First-principles data

1. TiNiGe (P-62m, hexagonal): SOGGA average volume per atom 13.4 Å³ per atom
2. MgPd2O3 (Immm): PBEsol near-Fermi-level density of states (DOS, window half-width ≈ 0.4 eV) 0.483 states/eV per atom, Voigt–Reuss–Hill shear modulus 26.45 GPa, modulus of elasticity (Hill average) 75.67 GPa, maximum zone-centre phonon frequency ω_max of the modelled cell 435.7 cm⁻¹, Poisson's ratio (Voigt–Reuss–Hill average) 0.430, polycrystalline longitudinal sound velocity 5.389 km s⁻¹
3. Ta2NbAsP2 (Amm2, orthorhombic): HSE12s average volume per atom 16.1 Å³ per atom
4. BaMgAg2Zn (Imm2, orthorhombic): PET-MAD-S 1.6 (machine-learned potential) bulk modulus 41 GPa
5. TaVGa (Imma, orthorhombic), (100) biaxial strain, ε_∥ = +1%, ε_⊥ = 0: r²SCAN (remark: without LO-TO splitting) ω_max(Γ) 391 cm⁻¹
6. SrCaLa2Rh (P4/mmm, tetragonal): r2SCAN+SOC average volume per atom 38.0 Å³ per atom
7. TaWMoP3 (R3): r²SCAN average volume per atom 14.9 Å³ per atom
8. Cd2Mg2STe3 (Pmm2, orthorhombic): LDA hole conductivity effective mass (directional harmonic mean) 0.272 m_0
9. Na2HfTeO6 (R-3, rhombohedral): HSE06 average volume per atom 11.9 Å³ per atom
10. YAgSe2 (C2/m), +0.5% biaxial strain in the (010) plane: LAK computed E_g 2.27 eV
11. Al3GaC2O2 (Fmm2, orthorhombic), uniaxially strained by +1.6% along [010]: PBEsol E(ε) − E(0) 1.876 meV atom⁻¹, axial stress under uniaxial loading (tensile positive) 3.264 GPa
12. TiPtS2Se2 (P-3m1, trigonal), at a pressure of 3 GPa: HSE06+D3(BJ) minimum optical phonon frequency ω_min at the Γ point (imaginary modes negative) 55.61 cm⁻¹
13. SrCu2SiS4 (I-42m, tetragonal), (001) biaxial strain, ε_∥ = +3.6%, ε_⊥ = 0: r²SCAN average distance from each atom to its closest neighbor 2.346 Å, minimum first-shell distance around S 2.153 Å, longest center-to-vertex distance in the S coordination polyhedron 2.463 Å
14. InSe (indium monoselenide) (Pnnm, orthorhombic): evGW0@PBEsol computed E_g 1.66 eV [observed: InSe (phase not stated): band gap 1.32 eV (0 K)]
15. CoW (Pm-3m, cubic): PET-OMat-S (machine-learned potential) (remark: not the ground state; without LO-TO splitting) ω_max(Γ) 84 cm⁻¹
16. SrCaPt2Ga2 (P-3m1, trigonal): HSE06 minimum optical phonon frequency ω_min at the Γ point (imaginary modes negative) 58.68 cm⁻¹